{"formula": "Rh3TiGe2", "sg": "P6_3/mmc, No. 194", "xc": "DFT-r2SCAN", "unscreened Drude ħω_p [eV]": 3.31, "minimum Drude plasma frequency over polarization directions [eV]": 1.92, "ħω of the lowest plasmon [eV]": 21.19, "opaque-surface solar absorptance α_sol [%]": 45, "visible transmittance T_vis at a film thickness of 10 nm [%]": 14, "hyperbolic window width [eV]": 0.07}
{"formula": "In12ScCa3", "sg": "P4/mmm, No. 123", "xc": "DFT-r2SCAN", "unscreened Drude ħω_p [eV]": 6.08, "minimum Drude plasma frequency over polarization directions [eV]": 5.91, "ħω of the lowest plasmon [eV]": 11.67, "plasmonic FOM (−Re ε/Im ε) at 633 nm": 1.4, "opaque-surface solar absorptance α_sol [%]": 21, "visible transmittance T_vis at a film thickness of 10 nm [%]": 21}